First-principles data

Q: What does rev-vdW-DF2 give for the reaction Si2H6* → 2 SiH3* on Si-terminated tetragonal WSi2(112) precovered with 9.6 CO per nm² (1.24 nm² cell) (remark: this method missed its lab check on clean surfaces' barriers; the surface itself rearranges; the layer rearranges into a lower form than its reference; an adsorbed state may be short-lived; the layer has a lower arrangement that the search missed; the saddle has no imaginary mode on a rigid slab; counts from the reactant's rearranged layer; the top may be too high, as its layer is in a higher form than the reactant's; the search may have missed a lower arrangement of the layer; may include a further rebuilding of the surface; the layer is metastable; DFT didn't follow the whole path)?
A: The energy barrier for the surface reaction from the adsorbed initial state is 1.85 eV.

Q: What does r2SCAN+rVV10//rev-vdW-DF2 give for Al(CH3)2Cl* → Al(CH3)2* + Cl* on C-precovered, Al-terminated Al3Ta(110) (8.6 C/nm²) (cell cross-section 1.4 nm^2) (remark: the same calculation in rev-vdW-DF2 missed its lab check on clean surfaces' barriers; the surface itself rearranges; an adsorbed state may be short-lived; it may split as it lands; the layer has a lower arrangement that the search missed; may include a further rebuilding of the surface; further bonds break past the saddle)?
A: The energy barrier for the surface reaction from the adsorbed initial state is 0.56 eV.

Task: estimate the r2SCAN+rVV10//rev-vdW-DF2 result for Si3H8* → SiH3SiHSiH3* + H* on the Si-terminated tetragonal MoSi2(112) surface with 1.8 C6H6/nm² preadsorbed (cell cross-section 1.65 nm^2) (remark: the same calculation in rev-vdW-DF2 missed its lab check on clean surfaces' barriers).
Answer: energy barrier for the surface reaction from the adsorbed initial state 0.61 eV and ETS relative to the gas-phase reactant -0.02 eV

Task: estimate the RPBE//rev-vdW-DF2 result for the reaction acac* → CH3C(O)CHC(CH2)O* + H* on Al-terminated Ni2Al3(10-11) (acac: acetylacetonate).
Answer: energy barrier for the surface reaction from the adsorbed initial state 0.92 eV

Task: estimate the r2SCAN+rVV10//rev-vdW-DF2 result for breakdown of CH2OH already adsorbed on rhodium (100) into CH2* and OH* (remark: the same calculation in rev-vdW-DF2 missed its lab check).
Answer: energy barrier for the surface reaction from the adsorbed initial state 0.53 eV

Task: estimate the rev-vdW-DF2 result for the reaction Hf(NH3)(Cp)* → Hf(Cp)* + NH3* on Hf/N-terminated HfN(100) (remark: this method missed its lab check; only an estimate, as no saddle converged).
Answer: energy barrier for the surface reaction from the adsorbed initial state 0.45 eV

Task: estimate the optB88-vdW//rev-vdW-DF2 result for Ir(hfac)(CO)2* → Ir(hfac)(CO)* + CO* on Ir(211) + 4.4 Al/nm² (1.82 nm² cell, hfac: hexafluoroacetylacetonate) (remark: the same calculation in rev-vdW-DF2 missed its lab check on clean surfaces' barriers; it may split as it lands).
Answer: energy barrier for the surface reaction from the adsorbed initial state 0.33 eV

Task: estimate the optB88-vdW//rev-vdW-DF2 result for Ni(iPr-amd)2* → Ni(CH3CH(CH3)NC(CH3)NC(CH3)CH3)(iPr-amd)* + H* on Al/Ni-terminated NiAl(110) precovered with 4.9 C2H5 per 100 Å² (1.64 nm² cell, iPr-amd: N,N'-diisopropylacetamidinate) (remark: the same calculation in rev-vdW-DF2 missed its lab check on clean surfaces' barriers; the barrier may be too high, as the path starts above the reactants' lowest state).
Answer: energy barrier for the surface reaction from the adsorbed initial state 1.68 eV and ETS relative to the gas-phase reactant 0.34 eV

Q: What does optB88-vdW//rev-vdW-DF2 give for bond scission in Ni(CH2CHCH2)2* to give Ni(CH2CHCH2)* and CH2CHCH2* on Si-terminated NiSi2(111) with a pre-existing Cl adlayer of 7.8 atoms per nm² (cell cross-section 1.15 nm^2) (remark: the same calculation in rev-vdW-DF2 missed its lab check on clean surfaces' barriers; it may split as it lands; the surface itself rearranges; the layer rearranges into a higher form than its reference, and a lower one may exist)?
A: The energy barrier for the surface reaction from the adsorbed initial state is 1.02 eV.

Q: What does RPBE//rev-vdW-DF2 give for HCOOH* → HCOO* + H* on Cp-precovered Ru(0001) (1.3 Cp/nm²) (cell cross-section 1.59 nm^2)?
A: The energy barrier for the surface reaction from the adsorbed initial state is 0.24 eV and the reverse activation barrier from the separately adsorbed products is 1.25 eV.

Task: estimate the r2SCAN+rVV10//rev-vdW-DF2 result for CH3CH2I* dissociation to CH2CH2I* and H* on the PhEt-covered Mo(110) surface (1.7 PhEt/nm²) (1.75 nm² cell, PhEt: ethylbenzene) (remark: the same calculation in rev-vdW-DF2 missed its lab check on clean surfaces' barriers; the layer rearranges into a higher form than its reference, and a lower one may exist; the search may have missed a lower arrangement of the layer; the saddle is mainly another motion than the bond's breaking; a reactant or product has no intact minimum; further bonds break past the saddle).
Answer: energy barrier for the surface reaction from the adsorbed initial state 0.24 eV

Task: estimate the r2SCAN+rVV10//rev-vdW-DF2 result for the reaction Ru(chd)(CO)3* → Ru(chd)(CO)2* + CO* on Al-terminated RuAl(100) precovered with 22.3 Ru per nm² (1.61 nm² cell, chd: 1,3-cyclohexadiene) (remark: the same calculation in rev-vdW-DF2 missed its lab check on clean surfaces' barriers; the surface itself rearranges; may include the slab's own magnetism; the layer rearranges into a higher form than its reference, and a lower one may exist; an adsorbate's ring lies on the surface, and has nearly left its metal; it may split as it lands; the barrier may be too high, as the path starts above the reactants' lowest state; the search may have missed a lower arrangement of the layer).
Answer: energy barrier for the surface reaction from the adsorbed initial state 0.43 eV

Q: What does rev-vdW-DF2 give for breakdown of SiF2(CH3)2 already adsorbed on platinum (111) into SiF2CH3* and CH3* (remark: this method missed its lab check)?
A: The energy barrier for the surface reaction from the adsorbed initial state is 1.13 eV and the ETS relative to the gas-phase reactant is 0.74 eV.

Q: What does optB88-vdW//rev-vdW-DF2 give for the reaction Al(CH3)3* → Al(CH3)2* + CH3* on Al-terminated θ-CuAl2(001) precovered with 1.1 iPr-amd per nm² (1.83 nm² cell, iPr-amd: N,N'-diisopropylacetamidinate) (remark: the same calculation in rev-vdW-DF2 missed its lab check on clean surfaces' barriers)?
A: The energy barrier for the surface reaction from the adsorbed initial state is 0.38 eV, the reverse activation barrier from the separately adsorbed products is 0.48 eV and the ETS relative to the gas-phase reactant is -0.72 eV.

Q: What does r2SCAN+rVV10//rev-vdW-DF2 give for the reaction Ni(iPr-dad)2* → Ni(CH3CH(CH3)NCHCHNC(CH3)CH3)(iPr-dad)* + H* on Ni/Si-terminated NiSi(111) precovered with 2.6 H per nm² (1.54 nm² cell, iPr-dad: 1,4-diisopropyl-1,4-diazabutadiene) (remark: the same calculation in rev-vdW-DF2 missed its lab check on clean surfaces' barriers)?
A: The energy barrier for the surface reaction from the adsorbed initial state is 0.12 eV.

Task: estimate the RPBE//rev-vdW-DF2 result for the reaction Hf(N(CH3)2)4* → Hf(CH3NCH2)(N(CH3)2)3* + H* on Si-terminated HfSi(210) (axes b < c < a) (remark: the reactant is unbound in this method, so this means little).
Answer: energy barrier for the surface reaction from the adsorbed initial state 0.94 eV

Task: estimate the RPBE//rev-vdW-DF2 result for the reaction H2* → 2 H* on Ni-terminated δ-Ni2Si(100) (axes b < a < c) precovered with 5.7 SiCl per nm² (1.05 nm² cell).
Answer: energy barrier for the surface reaction from the adsorbed initial state 0.24 eV, reverse activation barrier from the separately adsorbed products 0.31 eV, ETS relative to the gas-phase reactant 0.18 eV and transition-state energy relative to that on the clean surface, both referenced to the gas phase 0.08 eV

Q: What does r2SCAN+rVV10//rev-vdW-DF2 give for Zr(CH3)Cl3* → ZrCl3* + CH3* on aluminum-terminated D0₂₃-phase ZrAl3(110) (remark: the same calculation in rev-vdW-DF2 missed its lab check; the saddle has no imaginary mode on a rigid slab)?
A: The energy barrier for the surface reaction from the adsorbed initial state is 0.73 eV.

Q: What does RPBE//rev-vdW-DF2 give for the reaction SiCl2I* → SiClI* + Cl* on Si/Ti-terminated Ti5Si3(0001) (remark: the program warned about an electronic state; the barrier may be too low, as DFT didn't follow the whole path)?
A: The energy barrier for the surface reaction from the adsorbed initial state is 0.62 eV.

Task: estimate the optB88-vdW//rev-vdW-DF2 result for the reaction Ta(CH3O)4(NH)* → Ta(CH3O)4N* + H* on N-terminated ε-TaN(10-11) (remark: the same calculation in rev-vdW-DF2 missed its lab check).
Answer: energy barrier for the surface reaction from the adsorbed initial state 0.96 eV

Task: estimate the r2SCAN+rVV10//rev-vdW-DF2 result for the reaction Al(N(CH3)2)2Cl* → Al(N(CH3)2)Cl* + N(CH3)2* on Al/Cu-terminated η2-CuAl(001) (axes b < c < a) (remark: the same calculation in rev-vdW-DF2 missed its lab check; the barrier may be too low, as DFT didn't follow the whole path).
Answer: energy barrier for the surface reaction from the adsorbed initial state 1.11 eV and ETS relative to the gas-phase reactant -2.27 eV

Task: estimate the RPBE//rev-vdW-DF2 result for loss of CH3 from adsorbed Si(CH3)3(N(C(CH3)(NCH3))(CH3)), giving adsorbed Si(CH3)2(N(C(CH3)(NCH3))(CH3)) and adsorbed CH3 on Ni(111) (remark: the reactant is unbound in this method, so this means little).
Answer: energy barrier for the surface reaction from the adsorbed initial state 1.07 eV

Q: What does r2SCAN+rVV10//rev-vdW-DF2 give for the reaction SiHF* → SiF* + H* on Si-terminated Mo5Si3(110) (remark: the same calculation in rev-vdW-DF2 missed its lab check; the barrier may be too low, as DFT didn't follow the whole path)?
A: The energy barrier for the surface reaction from the adsorbed initial state is 0.46 eV.

Q: What does r2SCAN+rVV10//rev-vdW-DF2 give for the reaction CH3OH* → CH2OH* + H* on Si-terminated ZrSi2(021) (axes c < a < b) (remark: the same calculation in rev-vdW-DF2 missed its lab check)?
A: The energy barrier for the surface reaction from the adsorbed initial state is 1.47 eV and the ETS relative to the gas-phase reactant is 0.66 eV.